DFT results

formula & space group & system & theory & result & observed \\
\hline
C$_{14}$H$_{16}$N$_{2}$O$_{6}$ & No. 2 & - & r2SCAN+D3(BJ) & lattice parameter a 4.081 angstrom; cell parameter along the b axis 8.744 angstrom; c-axis lattice parameter 9.433 angstrom; mass per unit volume 1.583 g/cc; mean nearest-neighbour (NN) spacing 1.173 angstrom; shortest H nearest-neighbour distance 1.007 angstrom & - \\
VMnCo$_{4}$Ga$_{2}$ & No. 166 & - & DFT-r2SCAN & lattice parameter a 4.037 angstrom; c-axis lattice parameter 39.87 angstrom; mass per unit volume 8.519 g/cc; mean nearest-neighbour (NN) spacing 2.439 angstrom; shortest V nearest-neighbour distance 2.408 angstrom; first-shell V bond distance (max.) 2.510 angstrom & - \\
MnSe & P63/mmc & spins parallel & DFT-PBEsol & lattice parameter a 3.756 angstrom; c-axis lattice parameter 5.661 angstrom; mass per unit volume 6.431 g/cc; mean nearest-neighbour (NN) spacing 2.589 angstrom & MnSe (cubic, Fm-3m): density 5.35 g/cm³ \\
WS2 & P-6m2 & at 1 GPa & HSE06+D3 & lattice parameter a 3.135 angstrom; c-axis lattice parameter 18.98 angstrom; mass per unit volume 7.646 g/cc; mean nearest-neighbour (NN) spacing 2.388 angstrom; shortest W nearest-neighbour distance 2.388 angstrom; first-shell W bond distance (max.) 2.388 angstrom & WS2 (hexagonal, P63/mmc) at ambient pressure: density 7.55 g/cm³ (x-ray) \\